{"compound": "the aqueous equilibrium [Pt(H2O)4]²⁺ + C2O4²⁻ ⇌ [Pt(C2O4)(H2O)2] + 2 H2O", "system": "ligand, in any protonation state: oxalate", "method": "r2SCAN-D4/SMD//B3LYP-D4 with 12 explicit outer waters", "remark": "the same calculation in ωB97M-V/SMD missed its lab check; the method's mean absolute error on like measurements is 1.9 log units", "log10 of the binding constant at 25 °C": 11.0}
{"compound": "aqueous-phase ligand substitution [Ru(H2O)6]²⁺ + C2H4NO2⁻ → [Ru(C2H4NO2)(H2O)4]⁺ + 2 H2O", "system": "ligand, in any protonation state: glycinate", "method": "ωB97M-V/SMD//B3LYP-D4 with 12 explicit outer waters plus a DLPNO-CCSD(T) correction found without them", "remark": "the same calculation in ωB97M-V/SMD missed its lab check; the method's mean absolute error on like measurements is 2.3 log units; a structure keeps a stray imaginary mode", "log10 of the binding constant at 25 °C": 13.2}